Simulation summary

| formula | space group | case | method | result |
|---|---|---|---|---|
| SrAcInO4 | P2_1/c | spin polarisation off | r²SCAN | ρ_calc 7.09 g cm⁻³; E_coh per atom 5.48 eV per atom |
| YCo2B2 | I4/mmm | - | r²SCAN | ρ_calc 6.45 g cm⁻³; E_coh per atom 5.72 eV per atom; DOS at EF 0.298 per eV per atom |
| RuVO2F6 | Pc | - | r2SCAN+U | ρ_calc 3.88 g cm⁻³ |
| KNbOI4 | C2 | - | r2SCAN+rVV10 | ρ_calc 4.74 g cm⁻³; formation energy with respect to competing phases 11 meV atom⁻¹; E_coh per atom 3.67 eV per atom |